Compound & Space group & System & Theory & Remark & Result \\
\hline
PdSSn & No. 29 & neutral interstitial Sn (Sn_{i}), 24-atom cell, chemical potentials of the pure elements & r²SCAN & - & formation enthalpy 4.27 eV \\
PtSrZn & No. 129 & neutral antisite Sr on the Zn sublattice (SrZn), 24-atom cell, chemical potentials of the pure elements & HSE & doubtful: it includes the strain energy of another functional's geometry & formation enthalpy 1.26 eV \\
Zr2CoNiSb2 & Fdd2 & Pt substituting for Co, 1 in 4 & r²SCAN & - & substitution energy -0.29 eV \\
Bi2FeHf3Zr3 & No. 157 & Ti substitutional on Zr (TiZr), 1 in every 9 substituted & GGA-PBEsol & - & substitution energy 0.42 eV \\
GaMg2N4P & No. 31 & Cu substitutional on Mg (CuMg), 12.5% Cu-doped & HSE & doubtful & computed maximum bandgap in the neighbourhood of the Fermi energy 2.098 eV \\
CuHfMgNi & No. 216 & (110) surface plane, slab thickness = 8.8 Å & SG4 & - & density of states within about 0.2 eV of the Fermi energy 0.783 states/eV per atom \\
Ca2Sr5 & No. 15 & (001) surface plane, slab thickness = 15.9 Å & GGA-PBEsol & - & surface formation energy 0.50 J/m2 \\
GeSSe3Sn & No. 11 & - & MACE-MPA-0+D3(BJ) (machine-learned potential) & - & E_form -0.34 eV per atom \\
Ba8Pd4STe3 & No. 12 & - & HSE & - & E_form -1.27 eV per atom \\
PtS6SnZr & No. 156 & Sb substitutional on S (SbS) (site 2 of 6), 1 in every 24 substituted & r2SCAN+D3(BJ)-ATM & doubtful & M_tot per cell 0.375 μ_B; largest local magnetic moment (spin contribution) 0.137 μ_B \\
O2Pb & No. 62 & (001) surface plane, slab thickness = 11.3 Å & GGA-PBEsol & - & conduction band minimum below the vacuum level 7.44 eV \\
Ca3Mg2NbO6 & No. 5 & - & SCAN & - & density of states within about 0.4 eV of the Fermi energy 0.388 states/eV per atom \\
Ni2PtSn4 & No. 166 & (10-11) surface plane, slab thickness = 10.7 Å & GGA-PBEsol & - & work function Φ 4.43 eV \\
Sc4N2O3 & C2/m & - & r²SCAN & - & electron band mass 1.19 m0 \\
AsP6Sb & No. 146 & - & HSE & - & E_form 0.09 eV per atom \\
InScYZn & No. 131 & - & LDA & - & E_form -0.44 eV per atom \\
CuPd9Zr2 & No. 123 & Hf substitutional on Zr (HfZr), 1 in every 4 substituted & r2SCAN+D3(BJ)-ATM & - & substitution energy -0.12 eV \\
NiPbTh & No. 216 & (110) surface plane, slab thickness = 13.9 Å & TM & - & ionization energy 3.50 eV \\
HfSeTe & No. 11 & sheet, 2L & MS-PBEl & - & work function Φ 4.83 eV \\
BiKSSe & No. 160 & (11-20) surface plane, slab thickness = 10.4 Å & GGA-PBEsol & - & ionization energy 4.49 eV \\
B2 HfRu & Pm-3m & (110) surface, 9.1 Å film & SevenNet-l3i5 (machine-learned potential) & - & surface formation energy 1.68 J/m2 \\
Al2N8Sn3Zn3 & No. 6 & neutral Al monovacancy (VAl) (site 2 of 2), 32-atom cell, chemical potentials of the pure elements & LDA & doubtful: it includes the strain energy of another functional's geometry & formation enthalpy 6.50 eV \\
GeO8Sc4 & No. 12 & - & HISS & - & computed E_g 6.15 eV \\
Ge2TaTi2Zr & No. 99 & - & PET-MAD-S 1.6 (machine-learned potential) & - & elastic constant C44 57.86 GPa; Poisson's ratio from the Hill-averaged bulk and shear moduli 0.370; v_L (polycrystal) 4.673 km/s; polycrystalline transverse sound velocity 2.126 km/s; Debye temperature derived from elastic moduli 276.7 K \\